monoclinic HfO$_{2}$ (P2$_{1}$/c), Rh on the Hf site, charge 0, spin 1/2, about C1 symmetry, nucleus: Hf with 7 O at 2.04 to 2.22 Å, 3.17 Å from the atom with the most spin
functional: PBEsol on HSE06 geometries
Voronoi spin population of the atom: 0.002 electrons

zinc-blende GaP, S–N defect pair (S$_{P}$–N$_{P}$), charge 0, spin 1/2, about Cs symmetry, nucleus: Ga with 1 N at 2.03 Å and 3 P at 2.39 to 2.42 Å, 3.28 Å from the atom with the most spin, mean of 2 alike
functional: HSE06
remark: this charge is never the stable one
Voronoi spin population of the atom: 0.037 electrons
spin-up minus spin-down s occupation in the atom's PAW sphere: 0.006 electrons
PAW-sphere p spin population of the atom: 0.011 electrons
d-projected spin magnetization within the atom's PAW sphere: 0.003 electrons

HfZrO$_{4}$ (Pc), Ti–N defect pair (Ti$_{Hf}$–N$_{O}$), polar orthorhombic phase, Hf and Zr in alternate (001) planes, charge 0, spin 1/2, on the O site with 2 Hf and 1 Zr at a mean 2.11 Å, about C1 symmetry, nucleus: Hf with 6 O at 2.03 to 2.27 Å and 1 N at 2.26 Å, 2.26 Å from the atom with the most spin
functional: r2SCAN on HSE06 geometries
remark: this charge is never the stable one
Voronoi spin population of the atom: -0.007 electrons

4H-SiC (P63mc), Au on Si's site, 4H polytype, charge -2, spin 1/2, on the hexagonal site of Si, about Cs symmetry, nucleus: Au with 4 C at 2.14 to 2.17 Å, part of the defect and with the most spin
functional: DD-PBE0 on HSE06 geometries
Voronoi spin population of the atom: 0.243 electrons

tetragonal rutile SnO$_{2}$, Mn on the Sn site, charge +1, spin 2, about C2v symmetry, nucleus: Sn with 6 O at 2.02 to 2.25 Å, 3.94 Å from the atom with the most spin, mean of 2 alike
functional: DD-PBE0 on HSE06 geometries
Voronoi spin population of the atom: -0.005 electrons

C (Fd-3m), Be on C's site next to S on C's site, charge -1, spin 1/2, about Cs symmetry, nucleus: C with 4 C at 1.53 to 1.56 Å, 2.48 Å from the atom with the most spin, mean of 2 alike
functional: r2SCAN on HSE06 geometries
Voronoi spin population of the atom: 0.022 electrons

hexagonal La2O3 (P-3m1), N on O's site next to Zr on La's site, charge +1, spin 1/2, on the O site with 6 La at a mean 2.73 Å, about C1 symmetry, nucleus: La with 6 O at 2.36 to 2.76 Å and 1 N at 2.81 Å, 2.81 Å from the atom with the most spin
functional: DD-PBE0 on HSE06 geometries
remark: this charge is never the stable one
Voronoi spin population of the atom: 0.013 electrons

zinc-blende GaAs, vacancy–Be defect pair (V$_{As}$–Be$_{Ga}$), charge +1, spin 1/2, about Cs symmetry, nucleus: Ga with 3 As at 2.45 to 2.46 Å, with the most spin
functional: HSE06
remark: this charge is never the stable one
Voronoi spin population of the atom: 0.416 electrons
spin-up minus spin-down s occupation in the atom's PAW sphere: 0.060 electrons
PAW-sphere p spin population of the atom: 0.178 electrons
d-projected spin magnetization within the atom's PAW sphere: 0.001 electrons

diamond cubic Si (Fd$\bar{3}$m), Ni–Se defect pair (Ni$_{i}$–Se$_{Si}$), charge +1, spin 1/2, about Cs symmetry, nucleus: Si with 4 Si at 2.35 to 2.36 Å, 9.17 Å from the atom with the most spin
functional: PBEsol on HSE06 geometries
remark: probably depends on the cell's size
Voronoi spin population of the atom: 0.011 electrons

alpha-quartz SiO$_{2}$, Zr–Ga defect pair (Zr$_{Si}$–Ga$_{Si}$), charge 0, spin 1/2, about C1 symmetry, nucleus: Si with 4 O at 1.61 to 1.63 Å, 3.21 Å from the atom with the most spin
functional: DD-PBE0 on HSE06 geometries
remark: HSE06, which gave the structure, may spread the hole too far
Voronoi spin population of the atom: 0.000 electrons

wurtzite AlN (P6$_{3}$mc), vacancy–Sc defect pair (V$_{N}$–Sc$_{Al}$), charge +2, spin 1/2, about Cs symmetry, nucleus: Sc with 3 N at 2.01 to 2.06 Å, part of the defect and with the most spin
functional: DD-PBE0 on HSE06 geometries
Voronoi spin population of the atom: 0.242 electrons

baddeleyite (ZrO$_{2}$), vacancy–Nb defect pair (V$_{O}$–Nb$_{Zr}$), charge 0, spin 1/2, on the O site with 4 Zr at a mean 2.21 Å, about C1 symmetry, nucleus: Zr with 6 O at 2.04 to 2.25 Å, 3.46 Å from the atom with the most spin
functional: r2SCAN on HSE06 geometries
Voronoi spin population of the atom: 0.008 electrons

diamond-cubic Ge (Fd$\bar{3}$m), substitutional Mn, at the measured lattice, charge -1, spin 2, about Cs symmetry, nucleus: Ge with 3 Ge at 2.43 to 2.44 Å and 1 Mn at 2.46 Å, 2.46 Å from the atom with the most spin
functional: PBEsol on HSE06 geometries
Voronoi spin population of the atom: 0.014 electrons

zinc-blende SiGe (F$\bar{4}$3m), Mn interstitial defect, an ordered alloy, charge +2, spin 5/2, about Td symmetry, nucleus: Ge with 4 Si at 2.40 Å, 4.91 Å from the atom with the most spin, mean of 4 alike
functional: PBEsol on HSE06 geometries
Voronoi spin population of the atom: 0.025 electrons

cubic Y$_{2}$O$_{3}$, vacancy–Ca defect pair (V$_{O}$–Ca$_{Y}$), charge 0, spin 1/2, on the Y site with 6 O at a mean 2.28 Å, about C1 symmetry, nucleus: Y with 5 O at 2.22 to 2.30 Å, with the most spin
functional: HSE06
Voronoi spin population of the atom: 0.230 electrons
spin-up minus spin-down s occupation in the atom's PAW sphere: 0.014 electrons
PAW-sphere p spin population of the atom: 0.044 electrons
d-projected spin magnetization within the atom's PAW sphere: 0.043 electrons
f-orbital spin population in the atom's PAW sphere: 0.003 electrons

zinc-blende InP (F-43m), Ga on P's site, charge +3, spin 1/2, about Cs symmetry, nucleus: In with 4 P at 2.54 to 2.58 Å, 6.51 Å from the atom with the most spin, mean of 2 alike
functional: PBEsol on HSE06 geometries
remark: this charge is never the stable one
Voronoi spin population of the atom: 0.008 electrons

beta-Si$_{3}$N$_{4}$, Se on the N site, charge -2, spin 1/2, on the N site with 3 Si at a mean 1.74 Å, about C1 symmetry, nucleus: Si with 4 N at 1.70 to 1.75 Å, 5.51 Å from the atom with the most spin
functional: PBEsol on HSE06 geometries
remark: this charge is never the stable one
Voronoi spin population of the atom: 0.005 electrons

Si$_{2}$N$_{2}$O (Cmc2$_{1}$), O–C defect pair (O$_{N}$–C$_{N}$), charge +1, spin 1/2, about C1 symmetry, nucleus: Si with 1 O at 1.61 Å, 2 N at 1.72 to 1.73 Å and 1 C at 1.81 Å, 1.81 Å from the atom with the most spin
functional: r2SCAN on HSE06 geometries
Voronoi spin population of the atom: 0.007 electrons

zircon-type HfSiO$_{4}$, Y–P defect pair (Y$_{Hf}$–P$_{Si}$), charge -1, spin 1/2, about C1 symmetry, nucleus: Y with 8 O at 2.22 to 2.41 Å, part of the defect, 3.79 Å from the atom with the most spin
functional: DD-PBE0 on HSE06 geometries
remark: this charge is never the stable one
Voronoi spin population of the atom: 0.001 electrons